DFT results

At the PBEsol on HSE06 geometries level, the Mo_Al defect in 2H-AlN (0 charge state, S = 1/2, symmetry close to Cs) (remark: the ground state is unsure) shows a total spin population on the Al atoms of 0.08 electrons, a total spin population on the Mo atoms of 0.73 electrons and a total spin population on the N atoms of 0.19 electrons.
According to PBEsol on HSE06 geometries, Mg_Al–Si_Al in θ-Al₂O₃ (space group C2/m) (-1 charge state, spin-1/2, at Al sites with 4 and 6 O neighbors at average distances of 1.77 and 1.93 Å respectively, near-C1 symmetry) (remark: this charge is never the stable one) has a total spin population on the Al atoms of 0.23 electrons, a total spin population on the Mg atoms of 0.00 electrons, a total spin population on the O atoms of 0.43 electrons and a total spin population on the Si atoms of 0.33 electrons.